[SevenNet-0+D3(BJ) (machine-learned potential)] Zn5Se2Te3 (R3m), under biaxial strain of -2% in the (10-10) plane: strain energy E_s = 4.756 meV per atom, mean biaxial stress (tension positive) = -1.487 GPa
[DFT-PBE] TaNbO5 (P2/m), biaxially strained by +2.25% in the (001) plane, cell otherwise fixed: strain energy E_s = 2.259 meV per atom, mean biaxial stress (tension positive) = 1.127 GPa